Formula & Case & Theory & Remark & Thermodynamic charge transition level ε(0/-1) referenced to the Al₀.₂₅Ga₀.₇₅N valence band maximum [eV] \\
\hline
an N vacancy near the interface of Si3N4 on the polar faces of Al0.25Ga0.75N & 1.4 Å into the amorphous Si3N4 from interface 2, the N face, (000-1), of Al0.25Ga0.75N against Si3N4, at a site bonded to 3 Si & TASK & one site in one model; a metastable level in HSE06; not converged with the cell's size; the same calculation in HSE06 missed its lab check & 1.96 \\
V_O defect in the interface region of Al₂O₃ on Al₀.₂₅Ga₀.₇₅N(0001) & interface 2, Al₀.₂₅Ga₀.₇₅N (000-1) (N face)/amorphous Al₂O₃, d = 1.1 Å into the Al₂O₃, site bonded to 3 Al atoms & TASK & one site in one model; the glass itself may hold the carrier; the defect moves or rebonds away from this site; the same calculation in HSE06 missed its lab check & 3.61 \\